r2SCAN meta-GGA predicts that a (110)-oriented surface of ScTaMnCo (P4mm) (6.5 Å thick film) (remark: doubtful) has a surface energy σ of 2.53 J m⁻².
WC gives a (110)-oriented surface of fcc calcium metal (5.8 Å thick film) (remark: doubtful: it includes the strain energy of another functional's geometry) a surface energy σ of 0.59 J m⁻².
r2SCAN meta-GGA predicts that an ultrathin sheet of Ga2SeS (remark: doubtful) has a VBM depth below vacuum of 6.31 eV.
rev-vdW-DF2 predicts that an ultrathin sheet of tetragonal iron monotelluride (P4/nmm) (1-layer slab) has a spin polarization ratio near the Fermi energy of -3.95 % and a max. atomic spin moment m_s of 1.843 Bohr magnetons.
revPBE gives a (110)-oriented surface of zircon-type hafnium(IV) silicate (11.6 Å thick film) a VBM depth below vacuum of 7.64 eV.
DFT (PBEsol) gives a (010)-oriented surface of In2GaP2As (Imm2) (6.1 Å thick film) a VBM depth below vacuum of 4.90 eV.
DFT (PBE) gives the (11-20) surface of Ga3P2As (P3m1) (7.9 Å film) an electron affinity of 4.01 eV.
DFT (PBE) gives a neutral O vacancy (next to 1 W) in WMoO6 (P4/nmm) (32-atom cell) (remark: doubtful) a total magnetic moment per cell of 0.129 Bohr magnetons and a max. atomic spin moment m_s of 0.034 Bohr magnetons.
AM05 predicts that the (100) surface of CrNbO4 (I-4m2) (3.9 Å film) has a VBM depth below vacuum of 4.93 eV.
DFT (PBE) predicts that LaLuO2Cl2 (Imma) has a formation energy per atom of -3.06 eV/atom.
DFT (PBE) predicts that a neutral Ge vacancy in Si4Ge3C (P-43m) (32-atom host supercell) has a density of electronic states g(E) within roughly 0.4 eV on either side of the Fermi level of 0.250 states/eV per atom.
r2SCAN meta-GGA predicts that the (110) surface of RuNi (P4/mmm) (5.4 Å film) has a work function of 4.79 eV.
AM05 predicts that Rb2KScH6 (Fm-3m) (remark: doubtful: it includes the strain energy of another functional's geometry) has a formation energy per atom of -0.23 eV/atom.
DFT (PBE) predicts that a (100)-oriented surface of TiPtGe2 (Pmn2_1) (5.5 Å thick film) has a density of electronic states g(E) within roughly 0.2 eV on either side of the Fermi level of 0.643 states/eV per atom.
DFT (PBEsol) predicts that CuZnS2 (P3m1) has an atomic volume of 18.1 Å^3/atom.
DFT (PBEsol) gives Hf4C3N (R-3m) a lattice parameter a of 3.242 Å and a c of 31.69 Å.
DFT (PBEsol) predicts that Ba2Sr2Hf3ZrO12 (P4mm) (remark: doubtful) has a direction-averaged hole mass m_h (harmonic mean) of 1.191 m₀.
DFT (PBEsol) predicts that a (010)-oriented surface of Y2Sc3N5 (Immm) (9.4 Å thick film) (remark: doubtful: the gap is so narrow that the bands may be crossed or inverted) has a calculated E_gap of 0.11 eV.
r2SCAN meta-GGA predicts that a neutral Pt vacancy in PtPdGe2 (Pmn2_1) (32-atom supercell, referenced to the pure elements) (remark: doubtful: it includes the strain energy of another functional's geometry) has an energy of formation of 1.80 eV.
DFT-LDA predicts that Sn4Ge3Si5 (Cm) (remark: doubtful) has a calculated gap between the highest occupied and lowest unoccupied levels of 0.124 eV.
HSE06+D3(BJ) predicts that InGaSSe (Pm) has a calculated E_gap of 1.55 eV.
DFT (PBEsol) predicts that a (110)-oriented surface of RuCoAl2 (P4/mmm) (8.2 Å thick film) has a work function of 4.87 eV.
DFT-LDA gives a slab cut parallel to the (11-20) plane of tantalum(III) nitride (TaN) (~7 Å thick, outermost Ta replaced by W) a ⟨d_NN⟩ of 2.109 Å, a thickness d from the bottommost to the topmost atom of 5.535 Å and a minimum distance d_min from a substitution site to any atom in the rest of the slab of 2.017 Å.
r2SCAN+rVV10 predicts that Sc3Al (P63/mmc) has a calculated E_gap of 0.00 eV.